[PET-MAD-S 1.6 (machine-learned potential)] GeSi2 (#164), under uniaxial strain of -1.2% in the [1-100] direction: lowest zone-center optical phonon frequency (negative if imaginary) = 76.48 cm^-1
[DFT (PBE)] YInGeSiO7 (#1), -1% equibiaxial strain in (001): volume per atom = 13 Å3/atom
[DFT (PBE)] D022-TiGa3, under uniaxial strain of -1% in the [110] direction: electronic density of states near the Fermi level (within about 0.2 eV) = 0.364 states/eV per atom, mean carrier speed at the Fermi energy = 5.530 10⁵ m/s, ΔE vs. the undeformed cell = 1.386 meV per atom, axial stress under uniaxial loading (tensile positive) = -2.464 GPa
[DFT (PBE)] lanthanum yttrium oxide LaYO3 (#164): unit cell dimension a = 3.819 Å, unit cell dimension c = 12.04 Å, mass density = 6.023 g/cc, average nearest-neighbor distance ⟨dNN⟩ = 2.367 Å, minimum first-shell distance around La = 2.321 Å, longest La bond length in the first coordination shell = 2.716 Å